Computed values

1. Mg2ScNbO6 [R3, #146], calculated at 600 K: DFT (r2SCAN) a-axis phonon thermal conductivity κph 4.4 W m-1 K-1, phonon thermal conductivity along b 4.4 W m-1 K-1, lattice thermal conductivity along [001] 4.3 W m-1 K-1
2. Y2ScN3 [P-3m1, #164], calculated at 600 K: DFT (r2SCAN) frequency ω at which the normalized cumulative κL of 100 nm grains reaches 50% 149 cm-1, frequency ω at which the normalized cumulative κL of 100 nm grains reaches 90% 376 cm-1